DFT results

orthorhombic SrCuO2 ((010)-plane biaxial strain: -3%, cell clamped out of plane) was studied in optPBE-vdW, where its ΔE vs. the undeformed cell equals 17.92 meV/atom and its half-trace of the in-plane stress tensor (compression negative) equals -6.674 GPa.
Within AFQMC, CaGeSeO6 [P312] is found to have an atomization energy per atom of 4.552 eV per atom.